DFT results

DFT-HSE06 gives the Hᵢ–Mg_{Al} complex in corundum (Al₂O₃) (lowest-energy structure taken separately for each charge) (remark: the supercell may bias an open shell's anisotropy; not checked against measurements) a change in formation energy at a hydrostatic volume change of -1.5% (charge +2, Fermi level at the valence band top) of 241 meV, a change in formation energy at a hydrostatic volume change of +1.5% (charge +2, Fermi level at the valence band top) of -243 meV, a change in formation energy at -2% biaxial strain in the (001) plane (charge +2, Fermi level at the valence band top) of 618 meV, a change in formation energy at +2% biaxial strain in the (001) plane (charge +2, Fermi level at the valence band top) of -223 meV, a change in formation energy at -1% strain under uniaxial stress along [100] in the most favourable orientation (charge +2, Fermi level at the valence band top) of 104 meV and a change in formation energy at +1% strain under uniaxial stress along [100] in the most favourable orientation (charge +2, Fermi level at the valence band top) of -50 meV.

LAK on r2SCAN geometries predicts that an In atom (with a share of the trapped electrons; neighbours O at 2.18, 2.19, 2.30, 2.30 and 2.32 Å; nearest metal Ga at 3.15 Å; 3.68 Å from the defect) at interstitial H (charge -1; as a hydroxyl; nearest metals Ga at 2.4 Å, In at 2.5 Å, In at 2.8 Å, In at 3.2 Å and Zn at 3.3 Å) in amorphous phase of InGaZnO₄ (3 K/ps quench) (remark: such values missed their lab check, which had only other elements; a learned potential made the glass; it may ionize in a larger cell; metals trap two of the electrons, and in HSE06 such forms are almost never as stable as charge +1; includes a lasting rearrangement of the glass) has a quadrupole coupling C_Q of ¹¹⁵In of 103 MHz and a field-gradient asymmetry η of 0.25.

ωB97M-V/C-PCM//B3LYP-D4 gives the aqueous cleavage of the Si-F bond of Si(SiH3)3-F (a cluster model of silicon after a halogen's etch) by water (3 further explicit waters, in pure water, associative path) (remark: this method missed its lab check) a Gibbs energy of the reactant complex relative to the separated reactants (25 °C) of 20.2 kJ/mol, a Gibbs energy of the intermediate relative to the separated reactants (adduct, 25 °C) of 84.9 kJ/mol, a Gibbs energy of the second transition state relative to the separated reactants (Si-F breaks and 2 H transfers, 25 °C) of 89.4 kJ/mol and a Gibbs energy of the product complex relative to the separated reactants (25 °C) of 32.0 kJ/mol.

r2SCAN+rVV10 predicts that Hf₀.₂₅Zr₀.₇₅O₂:Ce (Pca2₁, Ce on 6.25% of cation sites) (relaxed lattice parameters and positions (zero stress), one Zr₂₃Hf₇Ce₂O₆₄ SQS, no configurational averaging) (remark: not checked against measurements) has a Hill bulk modulus of 212 GPa and a Hill shear modulus of 107 GPa.

r2SCAN+rVV10 gives single Ni atom on free-standing monolayer 1H-MoS₂ with a single Mo vacancy (at the saddle point for penetration through the sheet) a deformation energy of the sheet of 0.33 eV.

a collision-limit estimate on ωB97M-V//PBE0-D3(BJ) gives the gas-phase reaction WF6(NH3) → WF6 + NH3 (remark: not checked against measurements) a log10 of an upper bound on the high-pressure rate constant in s⁻¹ (200 °C) of 12.0 and a log10 of an upper bound on the high-pressure rate constant in s⁻¹ (300 °C) of 12.9.

DFT (LDA) gives polar orthorhombic (Pca21) HfO2 with Pb on 9.38% of the cation sites and compensating vacancies on 4.69% of the O sites (stress-free, one quasi-random Hf29Pb3O61 cell) a mean static permittivity (at fixed strain) of 23.2, a static permittivity along the long axis a (at fixed strain) of 21.1, a static permittivity along b (at fixed strain) of 23.0 and a static permittivity along the polar axis c (at fixed strain) of 25.5.

LAK ΔSCF on r2SCAN geometries gives an O atom (neighbours Ga at 1.86 Å (which has 3 O), In at 2.13 Å (5 O), In at 2.21 Å (5 O); 1.88 Å from the defect) at an O vacancy holding one H (charge -1; as H on metal; the missing O was bonded to 3 In and 1 Ga; nearest metals Ga at 1.3 Å, In at 1.7 Å, In at 2.6 Å, In at 2.6 Å and In at 3.7 Å) in amorphous In-Ga oxide (In:Ga = 3:1) (remark: not checked against measurements; a learned potential made the glass; metals trap two of the electrons, and in HSE06 such forms are almost never as stable as charge +1; without the cell's charged background, about 0.2 eV higher per unit of positive charge) a core-level O 1s binding-energy shift (relative to its element's mean in the defect-free film) of -0.66 eV.

r2SCAN+rVV10 predicts that H₂ on dried a-SiO₂, free OH density 1.4 × 10¹⁴ cm⁻², with strained, exposed Si (0.69 intact molecules per nm²) (remark: one small patch, and a learned potential made the glass; the surface is metastable, as it has a lower form) has a deformation energy of the surface of 0.00 eV, a deformation energy of the adsorbate of 0.00 eV, an interaction energy of the deformed adsorbate and surface of -0.10 eV, a nonlocal dispersion term of the adsorption energy of -0.06 eV, a zero-point energy change on adsorption of 0.08 eV and a highest harmonic wavenumber of the adsorbate of 4356 cm-1.

DFT-PBEsol predicts that scandium- and fluorine-doped tetragonal HfO₂ (space group P42/nmc) with Sc on 3.12% of the cation sites and F on 1.56% of the anion sites (relaxed lattice parameters and positions (zero stress), one Hf₃₁ScO₆₃F SQS, no configurational averaging) (remark: not checked against measurements) has a mean optical permittivity of 5.14.

r2SCAN + T-matrix and Boltzmann transport gives the point defect Hᵢ in c-BP (charge state -1, free-carrier scattering neglected) (remark: this method missed its lab check on dopants that give free carriers) a threshold defect concentration (lowering the lattice thermal conductivity at 300 K by 10%) of 7.7e+18 cm⁻³ and a threshold defect concentration (lowering the lattice thermal conductivity at 300 K by 50%) of 2.4e+20 cm⁻³.

r2SCAN+rVV10//rev-vdW-DF2 predicts that the reaction Mo((CH3)3CN)2* → Mo((CH3)3CN)* + (CH3)3CN* on Si-terminated hexagonal MoSi2(10-11) (remark: this method puts whole depositions too far uphill) has a reaction energy (each species adsorbed separately) of -0.44 eV.

DFT-PBEsol gives Al3 Ir1 (P6₃/mmc, no. 194) (remark: not checked against measurements; the lattice has imaginary phonons at 295 K in one or more functionals) a ballistic conductance per area (across the (0001) plane) of 0.400 ×10¹⁵ S/m², a ballistic conductance per area (across the (10-10) plane) of 0.266 ×10¹⁵ S/m², a ballistic conductance per area (across the (11-20) plane) of 0.272 ×10¹⁵ S/m², a ballistic conductance per area (across the (10-11) plane) of 0.302 ×10¹⁵ S/m² and a ballistic conductance per area (mean over all planes) of 0.317 ×10¹⁵ S/m².

PBEsol ΔSCF on r2SCAN+rVV10 geometries gives a C atom (in C5HF6O2, which has no bond to the surface; bonded to H and 2 C) of reacted hexafluoroacetylacetone (enol) (split into C5HF6O2 (with no bond to the surface) and H (on N)) on AlN(0001) with NH₃ adsorbed on a quarter of the first-layer Al atoms and NH₂ on all the others (surface coverage 1.00 nm⁻²) (remark: not checked against measurements; the slab has an unscreened polarization field; other products may be lower) a core-level C 1s binding-energy shift (relative to C bonded to H and 2 C in gaseous Hhfac) of -3.61 eV.

rev-vdW-DF2 predicts that CH₃O* → HCHO* + H* on Rh(111) has a C-H distance in the transition state (breaking bond) of 1.48 Å, a magnitude of the transition state's imaginary frequency (rigid slab) of 764 cm-1, a net Bader charge on the adsorbate in the transition state of -0.35 e and a zero-point correction to the forward barrier of -0.16 eV.

PBEsol ΔSCF on r2SCAN+rVV10 geometries predicts that a surface Co atom (bonded to H and 9 Co; level with the adsorbate-free surface's top heavy atom; one of 6 alike) beside reacted GeH4 (split into GeH (on Co) and 3 × H (on Co)) on bare Co(0001) (coverage 1.19 per nm²) (remark: its lab check passed, but had no case like this; its calibration, in a metal, may not carry over; other products may be lower; about the mean of a spin-split line) has a core-level Co 2p3/2 binding energy (from the Fermi level, calibrated to one measured line) of 778.20 eV.

harmonic transition-state theory on optB88-vdW//rev-vdW-DF2 gives the dissociation of adsorbed SiClF₃ into adsorbed SiF₃ and Cl on Si/Ti-terminated C54 TiSi₂(131) (a < b < c setting) (remark: the same calculation in rev-vdW-DF2 missed its lab check on barriers) a log10 of the forward rate constant in s⁻¹ (200 °C) of 11.1, a log10 of the forward rate constant in s⁻¹ (300 °C) of 11.3, a log10 of the forward rate constant in s⁻¹ (400 °C) of 11.5, a log10 of the backward rate constant in s⁻¹ (300 °C, per site at unit coverages) of -4.7 and a log10 of the reaction probability per collision from the gas (300 °C) of -0.1.

ωB97M-V//ωB97X-D3(BJ) gives the gas-phase dissociative electron attachment e⁻ + Si(SiMe3)Cl2 → Si(SiMe3)Cl⁻ + Cl (remark: not checked against measurements) a thermochemical threshold energy at 0 K of 2.29 eV.

binary-encounter-Bethe (BEB) theory on Hartree-Fock orbitals with an ωB97M-V threshold gives gaseous TaCl4(OEt) (name: tetrachloro(ethoxo)tantalum) (remark: not checked against measurements; Hartree-Fock's electronic state may differ from DFT's) a total electron-impact ionization cross section at 100 eV of 21.2 Å², a total electron-impact ionization cross section at 200 eV of 16.9 Å², a total electron-impact ionization cross section at 500 eV of 9.92 Å² and a total electron-impact ionization cross section at 1000 eV of 6.02 Å².

HSE06+rVV10 on r2SCAN+rVV10 geometries gives one Ru atom on free-standing monolayer h-BN with a four-atom hole (one N and its three neighbours) whose 6 rim atoms are replaced by O (remark: not checked against measurements; the top is a crossing of two electronic states; assumes that the spin changes freely) a barrier to pass through the sheet from where it lands of 0.79 eV.

ωB97M-V//ωB97X-D3(BJ) predicts that the reactant complex of the gas-phase ligand exchange Si(CH3)3(N(CH3)2) + Zn(C2H5)2 → Si(CH2CH3)(CH3)2(N(CH3)2) + Zn(C2H5)(CH3) (total electron spin 0) (remark: not checked against measurements) has an enthalpy at 298 K relative to the separated reactants of -40.2 kJ/mol.

LAK predicts that Sc3As2 (Pnma) (r2SCAN structure, axes b < a < c) has a ballistic conductance per area (across the (001) plane) of 0.157 ×10¹⁵ S/m², a ballistic conductance per area (across the (100) plane) of 0.128 ×10¹⁵ S/m², a ballistic conductance per area (across the (010) plane) of 0.349 ×10¹⁵ S/m², a ballistic conductance per area (across the (110) plane) of 0.313 ×10¹⁵ S/m², a ballistic conductance per area (across the (101) plane) of 0.140 ×10¹⁵ S/m² and a ballistic conductance per area (across the (011) plane) of 0.340 ×10¹⁵ S/m².

RPBE//rev-vdW-DF2 predicts that SiF₃ on Si-terminated RhSi(011) in the MnP structure, indexed with b < a < c (remark: the same calculation in rev-vdW-DF2 missed its lab check) has a formation energy (against HF(g), SiH4(g) and H2(g)) of -3.81 eV.

DFT-r2SCAN predicts that the point defect Hf_{W} in O3 W1 (P2₁/c, no. 14) (remark: this charge state isn't settled) has a distance from the Hf atom to its nearest neighbour, O (charge +2) of 1.92 Å, a displacement of the Hf atom from the lattice site (charge +2) of 0.61 Å, a distance from the Hf atom to its nearest neighbour, O (charge +1) of 1.93 Å, a displacement of the Hf atom from the lattice site (charge +1) of 0.48 Å, a distance from the Hf atom to its nearest neighbour, O (charge -2) of 1.94 Å and a displacement of the Hf atom from the lattice site (charge -2) of 0.03 Å.

r2SCAN-D4//PBE0-D3(BJ) predicts that the gas-phase reaction SbMeCl2 → SbCl2 + Me has a bond dissociation enthalpy at 298 K of 227.7 kJ/mol.

DFT-HSE06 gives Ti-doped m-ZrO₂ (P21/c), 12.5 cat% Ti (relaxed lattice parameters and positions (zero stress), one Zr₂₈Ti₄O₆₄ SQS, no configurational averaging) (remark: not checked against measurements) a shortest edge of the pseudocubic cell of 5.107 Å, a middle edge of the pseudocubic cell of 5.158 Å and a longest edge of the pseudocubic cell of 5.302 Å.

DFT-HSE06 predicts that KIn4 (I4/mmm) (r2SCAN structure) has a mean Fermi velocity of 11.2 ×10⁵ m/s.

r2SCAN+rVV10 with PBEsol's Born charges and ε∞ predicts that perovskite-phase SrHfO₃ ((001) thin film, -2% in-plane biaxial strain, P21/m, pseudocubic setting with a ≤ b, single domain, clamped cell, 0 K) (remark: not checked against measurements) has a permittivity between fields of ±1 MV/cm (normal to the film) of 32.4, a polarization induced by 1 MV/cm (normal to the film) of 2.78 μC/cm² and an energy density stored at 1 MV/cm (normal to the film) of 1.38 J/cm³.

HSE06 on r2SCAN geometries (VASP) predicts that Sb on Si's site at the I3 (T2) stacking fault on (0001) in Si (P63/mmc) (charge +1) (remark: not checked against measurements) has a segregation energy (on the site nearest the fault plane, negative if bound) of -0.007 eV.

DFT-r2SCAN predicts that an O atom (bonded to 1 In and 3 Zn; 3.95 Å from the defect) at interstitial H (charge +1; as a hydroxyl; nearest metals Zn at 2.5 Å, Zn at 2.5 Å, Zn at 2.5 Å, Zn at 2.6 Å and Zn at 2.7 Å) in amorphous In-Zn oxide (In:Zn = 1:5) (remark: not checked against measurements; a learned potential made the glass; without the cell's charged background, about 0.2 eV higher per unit of positive charge; with the core hole its sign may differ) has an initial-state O 1s binding-energy shift (relative to its element's mean in the defect-free film) of 0.54 eV and an initial-state O 1s binding-energy shift (relative to the same atom without the defect) of 0.09 eV.

HSE06 on r2SCAN geometries gives an O atom (neighbours Ga at 1.94 Å (which has 5 O), Zn at 1.96 Å (4 O), In at 2.21 Å (6 O), In at 2.25 Å (5 O); 2.45 Å from the defect) at an O vacancy (charge 0; the missing O was bonded to 3 In and 1 Zn; nearest metals In at 1.9 Å, In at 2.2 Å, Zn at 2.3 Å, In at 2.3 Å and Zn at 3.2 Å) in a-InGaZnO (In:Ga:Zn = 4:2:3) (remark: such values missed their lab check; a learned potential made the glass; it may ionize in a larger cell; the sign means little, as η is near 1) a quadrupole coupling C_Q of ¹⁷O of 2.68 MHz and a field-gradient asymmetry η of 0.84.

RPBE//r2SCAN+rVV10 gives the etch step *Ru + *OH + HBr(g) → *Ru-Br + H2O(g) (HBr turning OH into H2O; once the site has reacted with 1 HBr) on Ru(0001), with a quarter layer of O in hcp hollows (2×2) (1.01 nm² cell) (remark: not checked against measurements; other bonds change too; the reference surface relaxed to a lower form) a reaction energy (from the separated reactants to the separated products) of -1.13 eV.